Calculated properties

crystal  space group  case  functional  remark  result  experiment
wurtzite indium antimonide  P6_3mc  -  r2SCAN meta-GGA  doubtful: so small a gap may close between the k-points  theoretical E_gap 0.05 eV  InSb (cubic, F-43m): band gap 0.18 eV (300 K)
tetragonal lanthanum oxyfluoride  -  [110] axis strained uniaxially by -3.6%  PBE+D3  -  energy relative to the unstrained structure 11.91 meV atom⁻¹; uniaxial tensile stress (negative in compression) -6.527 GPa  -
NaBiSeTe  P3m1  -  AM05  -  electron effective mass 0.35 m₀  -
matlockite (PbFCl)  -  -0.75% (001) biaxial strain  CHGNet 0.3.0 (machine-learned potential)  without LO-TO splitting  maximum zone-center phonon frequency (no LO-TO splitting) 266 1/cm  -